Simulation summary

crystal; space group; theory; bulk elastic modulus [GPa]; experiment
HfZrMoRh; P4mm; hybrid DFT (HSE06); 176; -
Hf1 N6 Ti2 Zr3; P-3m1; PET-OMat-S (machine-learned potential); 244; -
F6 Ra2 Zn1; P-3m1; DFT (PBEsol); 74; -
O6 Sc2 Si1 Zn1; R3; LDA+U; 178; -
Mg1 Pt1 Sc1 Zn1; F-43m; hybrid DFT (HSE06); 101; -
B2 In1 N4 Sc1; I-42m; DFT (PBEsol); 219; -
Li2 Mg1 Sb2 Zn1; P-4m2; DFT (PBEsol); 43; -
Si4 Ti1 W1; F222; DFT (PBEsol); 188; -
sodalite-type MgO; -; PET-OMAD-S (machine-learned potential); 97; MgO (Fm-3m): bulk modulus 162 GPa (300 K)
Zn2PdPt3Si4; C2; PET-OMat-S (machine-learned potential); 136; -
Ca1 Cd1 O8 Sn3; Cm; DFT (PBEsol); 117; -
Ag1 Au2 Cu1; P4/mmm; PET-MAD-S 1.6 (machine-learned potential); 114; -
LuCuNO; P4/mmm; DFT (PBEsol); 179; -
GaSbSe4; P-42c; rVV10; 15; -
Al3 Ga1 N6 Sc2; P3m1; DFT (PBEsol); 236; -
Cd5 S2 Se1 Te2; R3m; PET-OMat-S (machine-learned potential); 42; -
Au3 Cu2; Immm; DFT (PBEsol); 169; -
Ir1 Rh1 W2; Cmmm; DFT (PBEsol); 346; -
Mo1 Ru2 Sc3; P4/mmm; PET-OMAD-S (machine-learned potential); 130; -
As3 Sc4 Te1; Cmmm; PET-MAD-S 1.6 (machine-learned potential); 79; -
Zr2AgGa; P4/mmm; SOGGA; 121; -
Cd1 O1 Sr1 Te1; P63mc; vdW-DF2; 41; -
Co1 Cu2 O4 Pb1; P4/mmm; DFT (PBEsol); 92; -
As1 Mg1 Sb1; I212121; SevenNet-0 (machine-learned potential); 34; -
AgGaS2; Cc; PET-OMAD-S (machine-learned potential); 69; AgGaS2 (chalcopyrite, I-42d): bulk modulus 67 GPa
Ag3 As1 Se4; P-43m; PET-OMAD-S (machine-learned potential); 54; -
Rh3Ga; P63/mmc; hybrid DFT (HSE06); 244; -
Br3 Cl1 Sr2; P-4m2; PET-OMAD-S (machine-learned potential); 32; -
Al4 Ga1 Pt1; P4/mmm; HSE12s; 103; -
SnCd5Se5Te; P3m1; DFT (PBEsol); 66; -
Al4 Ir3 Pt1; P4/mmm; PET-OMAD-S (machine-learned potential); 211; -
P4 Si1 Sn1 Zn2; I-4; MACE-MPA-0 (machine-learned potential); 75; -